At the LDA level, orthorhombic LuTi₂Al₂Ga₂ [Imm2, no. 44] (remark: doubtful: it includes the strain energy of another functional's geometry) shows a LuTi₂Ga₄–LuTi₂Al₄ mixing energy (I4/mmm endmembers as reference) of -3.118 meV/atom. According to LDA, orthorhombic LuTi₂AlGa₃ [Fmm2, no. 42] (remark: doubtful: it includes the strain energy of another functional's geometry) has a LuTi₂Ga₄–LuTi₂Al₄ mixing energy (I4/mmm endmembers as reference) of -3.906 meV/atom.